Simulation summary

## Sc5CSe4 (I4/m)
HISS results
DOS within ~0.4 eV of E_F: 0.376 states/eV per atom

## YNi4Ga6 (P-6m2), neutral nickel-on-gallium antisite defect (Ni_Ga) (12-fold site), 33-atom cell
r2SCAN+rVV10 results
DOS within ~0.4 eV of E_F: 0.413 states/eV per atom

## Y4Ge2N (I4/mmm), silicon replacing germanium (Si_Ge), 1 in 10
DFT-HSE06 results
DOS within ~0.4 eV of E_F: 0.518 states/eV per atom

## Ru2NiAg (Cmmm), copper replacing silver (Cu_Ag), 1 in 9
DFT-r2SCAN results
DOS within ~0.4 eV of E_F: 1.326 states/eV per atom

## Ti2CdC (P6_3/mmc), neutral interstitial oxygen atom (O_i), 32-atom cell
DFT-PBEsol results
DOS within ~0.4 eV of E_F: 0.617 states/eV per atom

## NbW3S6Se2 (P-6m2), neutral W vacancy (site 2 of 2), 36-atom cell
rVV10 results
DOS within ~0.4 eV of E_F: 0.303 states/eV per atom

## Cd3SnS4 (P4/mmm), antimony replacing sulfur (Sb_S) (next to 5 Cd and 1 Sn), 1 in 16
DFT-PBEsol results
DOS within ~0.4 eV of E_F: 0.160 states/eV per atom

## Ta2CrB2 (P4/mbm), manganese replacing chromium (Mn_Cr), 1 in 6
DFT-HSE06 results
DOS within ~0.4 eV of E_F: 0.163 states/eV per atom

## TiW2AlC2 (P6_3/mmc)
DFT-r2SCAN results
DOS within ~0.4 eV of E_F: 0.416 states/eV per atom

## CaYAuGe (F-43m), aluminum replacing germanium (Al_Ge), 1 in 8
optB88-vdW results
DOS within ~0.4 eV of E_F: 0.336 states/eV per atom

## Mn4CrO8 (C2/m), neutral chromium-on-manganese antisite defect (Cr_Mn) (site 1 of 3), 26-atom cell
DFT-HSE06 results
remark: not the ground state
DOS within ~0.4 eV of E_F: 0.000 states/eV per atom
net spin magnetization integrated over the cell: 35 Bohr magnetons
maximum site-projected spin moment: 4.399 Bohr magnetons

## VMo4 (R-3m)
SOGGA results
DOS within ~0.4 eV of E_F: 0.566 states/eV per atom